{"compound": "GaSb doped to 10^19.35 cm⁻³ with zinc, grown at 625 °C in 10^−2 bar of hydrogen with the anion chemical potential a fraction 1 of the way from the anion-poor to the anion-rich limit, and subsequently annealed at 450 °C", "method": "VASP (PBEsol)", "remark": "in holes, at the solubility limit", "log₁₀ of the upper limit on doping in cm⁻³": 20.77}
{"compound": "ZnTe (dopant: Li, doping density: 10^19/cm³, growth: 900 °C at anion share 1)", "method": "HSE (33% exact exchange) defect and phase energies in mass action", "remark": "in holes, at the solubility limit", "log₁₀ of the upper limit on doping in cm⁻³": 19.58}
{"compound": "1100 °C-grown WS2 + 30% WSe2 alloy (anion share 0.7, Ta dopant at 10^20.6 atoms/cm³)", "method": "VASP (PBEsol with hybrid band edges)", "remark": "in holes, at the solubility limit", "log₁₀ of the upper limit on doping in cm⁻³": 20.66}
{"compound": "BP doped to 10^20.35 cm⁻³ with beryllium, grown at 1100 °C in 10^−1 bar of hydrogen with the anion chemical potential a fraction 0.5 of the way from the anion-poor to the anion-rich limit, and subsequently annealed at 700 °C", "method": "VASP (PBEsol with hybrid band edges)", "remark": "in holes, at the solubility limit", "log₁₀ of the upper limit on doping in cm⁻³": 18.64}
{"compound": "GaAs, doped with 10^16.4 cm⁻³ Mg, grown at 600 °C with anion share 0.2 and 10^−1 bar of hydrogen, annealed at 400 °C", "method": "Our DFT code (r2SCAN)", "remark": "in holes, at the solubility limit", "log₁₀ of the upper limit on doping in cm⁻³": 18.60}
{"compound": "WS2, doped with 10^20.7 cm⁻³ Ta, grown at 1100 °C with anion share 0.8", "method": "VASP (PBEsol)", "remark": "in holes, at the solubility limit", "log₁₀ of the upper limit on doping in cm⁻³": 20.97}
{"compound": "4H-SiC with aluminum doping of 10^17 cm⁻³ for a growth temperature of 1600 °C and an anion share of 1", "method": "VASP (PBEsol with hybrid band edges)", "remark": "in holes, at the solubility limit", "log₁₀ of the upper limit on doping in cm⁻³": 17.01}
{"compound": "SnSe (dopant: Na, doping density: 10^17/cm³, growth: 490 °C at anion share 1)", "method": "HSE (33% exact exchange) defect energies in mass action", "remark": "in holes, at the solubility limit", "log₁₀ of the upper limit on doping in cm⁻³": 19.59}
{"compound": "1000 °C-grown ZnTe + 5% CdTe alloy (anion share 0.2, P dopant at 10^19.75 atoms/cm³)", "method": "VASP (PBEsol with hybrid band edges)", "remark": "in holes, at the solubility limit", "log₁₀ of the upper limit on doping in cm⁻³": 19.33}
{"compound": "1000 °C-grown ZnSe + 7% ZnS alloy (anion share 0.18, N dopant at 10^16.89 atoms/cm³)", "method": "VASP (PBEsol)", "remark": "in holes, at the solubility limit", "log₁₀ of the upper limit on doping in cm⁻³": 18.11}
{"compound": "Ge, doped with 10^20.6 cm⁻³ Ga, grown at 900 °C", "method": "HSE (25% exact exchange in Si, 33% in Ge) defect energies with mass action", "remark": "in holes, at the solubility limit", "log₁₀ of the upper limit on doping in cm⁻³": 20.72}
{"compound": "800 °C-grown ZnSe + 40% ZnTe alloy (anion share 0, As dopant at 10^17 atoms/cm³)", "method": "VASP (PBEsol with hybrid band edges)", "remark": "in holes, at the solubility limit", "log₁₀ of the upper limit on doping in cm⁻³": 14.11}